{"compound": "amorphous SiO2 with 4.1 OH per nm²", "system": "etch step (*O)2Si(OH)2 + H2O(g) → (*O)Si(OH)3 + *OH (H2O breaking the Si-O back bond, with a neighbouring group of the surface as the proton's relay), at a site where one Si atom starts bonded to O at 1.60, O at 1.63, O at 1.64, O at 1.64 Å, 1.45 nm² cell", "method": "rev-vdW-DF2//r2SCAN+rVV10", "remark": "r2SCAN+rVV10 missed its lab check on barriers; a higher saddle may lie on the way; one patch of a glass that a learned potential made; one site of one small amorphous model; the surface is metastable, as it has a lower form", "activation barrier relative to the adsorbed state [eV]": 2.07, "ETS relative to the separated reactants [eV]": 1.43, "activation energy of the reverse reaction [eV]": 1.57}
{"compound": "Cl/Si(111) at a coverage of one Cl on every top-layer Si atom", "system": "etch step (*Si)3SiCl + MeOH(g) → (*Si)3Si(OCH3) + HCl(g) (MeOH replacing Cl), simulation box with 1.15 nm² in-plane area", "method": "RPBE//r2SCAN+rVV10", "remark": "r2SCAN+rVV10 missed its lab check on barriers", "activation barrier relative to the adsorbed reactants [eV]": 2.51, "ETS (relative to separated reactants) [eV]": 2.60, "activation energy of the reverse reaction starting from the adsorbed products [eV]": 2.33, "overall Ea (max. rise from any state to a later one, incl. desorption) [eV]": 2.60}
{"compound": "Si(001) surface with a 2×1 surface unit cell and H termination", "system": "reaction Si2H6(g) + H* → SiH3* + SiH4(g) (exchange with a surface group; the two bonds swap partners) at a surface Ge atom next to Ge, slab model with a 2.36 nm² lateral cell", "method": "rev-vdW-DF2//r2SCAN+rVV10", "remark": "not checked against measurements", "activation barrier relative to the adsorbed state [eV]": 2.05, "TS energy vs. separated reactants [eV]": 1.72, "reverse reaction barrier relative to the adsorbed product state [eV]": 2.37, "effective energy barrier including the desorption step (largest climb from any state to any later state) [eV]": 2.05}
{"compound": "β-Si3N4(0001) bearing 6.0 NH2 groups and 6.0 NH groups per nm²", "system": "reaction N-H* + MoF6 → N-MoF5* + HF (first ligand exchange), slab model with a 1.50 nm² lateral cell", "method": "rev-vdW-DF2//r2SCAN+rVV10", "remark": "r2SCAN+rVV10 missed its lab check on barriers; a lower path may exist", "activation barrier relative to the adsorbed state [eV]": 1.00, "TS energy vs. separated reactants [eV]": 0.20, "effective energy barrier including the desorption step (largest climb from any state to any later state) [eV]": 1.00}